Calculated properties

The Si_{B} defect (next to 4 N) in B₅N₃P₂ (space group #44) (1/35 substitution) was studied in optB86b-vdW, where its calculated gap between filled and empty levels equals 0.000 eV.
The V_{B}× defect (site 2 of 3) in Al₂ScB₃N₆ (space group #8) (periodic cell with 36 atoms) was studied in HSE06, where its calculated gap between filled and empty levels equals 2.174 eV, its net spin moment of the cell equals 1 μB and its largest spin moment on one atom equals 0.426 μB.
Pt substituting for Rh in Rb2K2RhO4 (space group C2/m) (1 in 4) was studied in HSE06, where its calculated gap between filled and empty levels equals 1.208 eV, its net spin moment of the cell equals 11 μB and its largest spin moment on one atom equals 1.540 μB.
Within revTPSS, the Ge_{O} defect in rock-salt CaO (12.5% Ge-doped) is found to have a calculated gap between filled and empty levels of 0.000 eV.
Within r2SCAN+D3(BJ), V substituting for Zr (next to 6 S) in Zr3S4Se2 (space group P-3m1) (8.33% V) (remark: doubtful: the moment doesn't fit the electron count, so bands are partly filled on this k-mesh) is found to have a calculated gap between filled and empty levels of 0.000 eV.
Within LDA, Mn substituting for Cu in stannite Cu2CdSnSe4 (space group I-42m) (25% Mn) (remark: doubtful: the moment doesn't fit the electron count, so bands are partly filled on this k-mesh) is found to have a calculated gap between filled and empty levels of 0.000 eV.
Within r2SCAN, the Mn_{B} defect in wurtzite BP (space group #186) (1/36 substitution) is found to have a calculated gap between filled and empty levels of 0.000 eV.
Within LDA, Bi substituting for Pb in Mg2PbMnO6 (space group R3) (1 in 4) is found to have a calculated gap between filled and empty levels of 0.235 eV.
The Cu_{Zn} defect (next to 4 Se) in Zn₂Hg₄Se₃Te₃ (space group #156) (1/6 substitution) was studied in sX-LDA, where its calculated gap between filled and empty levels equals 0.000 eV.
Substitutional vanadium on the U site in UNa₄O₅ (space group #87) (1/4 substitution) was studied in DD-RSH-CAM, where its calculated gap between filled and empty levels equals 2.876 eV, its net spin moment of the cell equals 1 μB and its largest spin moment on one atom equals 0.315 μB.
Sn substituting for In in Mg2CuInSe4 (space group Cm) (1 in 6) was studied in PBEsol, where its calculated gap between filled and empty levels equals 0.000 eV.
Within DD-RSH-CAM, the Ga_{Sn} defect in SnH₂F₂ (space group #4) (1/6 substitution) is found to have a calculated gap between filled and empty levels of 4.028 eV and a net spin moment of the cell of 1 μB.
Fe substituting for Ni in NiSe2O5 (space group C2/c) (1 in 4) was studied in HSE06, where its calculated gap between filled and empty levels equals 3.005 eV, its net spin moment of the cell equals 2 μB and its largest spin moment on one atom equals 3.621 μB.
Ga₂B₅P₆Sb (space group #160) was studied in LDA, where its calculated gap between filled and empty levels equals 0.000 eV.
The V_{F}× defect (6-fold site) in MnKRb₂F₆ (space group #87) (periodic cell with 30 atoms) was studied in HISS, where its calculated gap between filled and empty levels equals 0.030 eV, its net spin moment of the cell equals 13 μB and its largest spin moment on one atom equals 4.216 μB.
A neutral Pb-on-S antisite in MgPb2SSe2 (space group P3m1) (24-atom cell) was studied in HSE06 (remark: doubtful: the moment doesn't fit the electron count, so bands are partly filled on this k-mesh), where its calculated gap between filled and empty levels equals 0.000 eV, its net spin moment of the cell equals 1.75 μB and its largest spin moment on one atom equals 0.419 μB.